Calculated properties

The band of the bend of SiH bonded to three Si (2 modes per cell) at the reacting site after the step GeH4(g) → GeH3* + H* (at two bonded surface atoms (bare Si and bare Si)) on Si(110) with adsorbed H covering the rest of the surface (slab model with a cell area of 1.3 nm²) was studied in rev-vdW-DF2 (remark: the product may have lower forms), where its intensity-weighted average harmonic wavenumber equals 611 cm-1.